Calculated properties

monoclinic ZrMoS2Te2 in Cm, atomically thin sheet, thickness of 2 layers / HSE06+D3(BJ) / theoretical band gap: 0.0 eV
tetragonal Fe4Co3Pd in I4/mmm, (100) surface plane, d_slab = 5.8 Å / PBEsol / theoretical band gap: 0.0 eV
orthorhombic LaCo2Ga5 in Immm, (100) surface plane, d_slab = 9.9 Å / MS-B86bl / theoretical band gap: 0.0 eV
hexagonal Zr2AgZn6 in P6/mmm / PBEsol / theoretical band gap: 0.0 eV